We ran DFT (PBEsol) on CGeSi2 in R3m and found that its formation energy is 0.39 eV per atom.
When a two-dimensional (2D) nanosheet of MoO6W in Amm2 (1 monolayer) is calculated with LAK (remark: doubtful), the ionization energy is 8.33 eV.
When Lu2VAsO8 in I-4m2 is calculated with DFT (r2SCAN), the hole mass (harmonic mean over directions) is 5.653 m_e, the shear modulus (Hill average) is 63.12 GPa, the Young's modulus (Hill average) is 166.2 GPa, the highest zone-centre vibration of the computed cell is 919.0 cm⁻¹, the energy of mixing from LuAsO4 and LuVO4 in the I41/amd structure is 0.189 meV/atom and the Poisson's ratio (Hill average) is 0.317.
When the (10-10) surface of MoN2Ti in P-3m1 (film thickness 9.9 Å) is calculated with vdW-DF-cx, the density of states within about 0.2 eV of the Fermi level is 0.437 states/eV per atom.